At the r²SCAN+rVV10 level, ZnEt2 adsorbed on β-Si3N4(0001) with 6.0 Cl and 6.0 NH per nm² (coverage 0.67 per nm², intact) (remark: at best metastable, as a reacted form is lower in r2SCAN+rVV10) shows an E_def,surf of 0.00 eV, a ΔE_def of the adsorbate of 0.01 eV, an adsorbate-surface interaction energy E_int at the adsorbed geometry of -0.43 eV and a ΔE_c,nl on adsorption (nonlocal dispersion term) of -0.30 eV.

According to DFT-HSE06, Fe on Si's site in zinc-blende SiGe [F-43m] (an ordered alloy, charge 0, spin 2, about C3v symmetry, nucleus: Si with 4 Ge at 2.40 to 2.42 Å, 3.88 Å from the atom with the most spin, mean of 3 alike) has a ∫(ρ↑ − ρ↓) dV over the atom's Voronoi cell of 0.003 electrons, a net s-electron spin within the atom's projector augmented-wave sphere of 0.001 electrons, a local p-channel spin population (PAW-sphere projection) of -0.002 electrons and an atomic d spin population ρ_d (PAW sphere) of 0.001 electrons.